First-principles data

Calculations on rutile TiO2 with 1 Ti replaced by Pb and 2 by Ta in a supercell of 16 formula units (most stable configuration found, cell and ions fully relaxed, P1 symmetry, ideal rutile axes (a ≤ b)) with r2SCAN+rVV10 (remark: not checked against measurements; the rutile cell can't hold a distortion that may lower it) yield a lattice parameter along the a axis of 4.651 Å, a lattice constant b of 4.656 Å, a cell length c of 3.020 Å, a formula-unit volume of 32.70 Å³ and a largest deviation of α, β or γ from 90° of 1.0 deg.
With r2SCAN+rVV10, we obtain for a rutile cell of 16 TiO2 formula units with substitution of 1 La for Ti and 1 Cl for O (lowest-energy configuration in the search, zero-stress geometry, symmetry Cm, a ≤ b along the parent rutile axes) (remark: not checked against measurements; the rutile cell can't hold a distortion that may lower it; its symmetry isn't settled) a lattice parameter along the a axis of 4.714 Å, a lattice constant b of 4.714 Å, a cell length c of 3.019 Å, a formula-unit volume of 33.46 Å³ and a largest deviation of α, β or γ from 90° of 4.0 deg.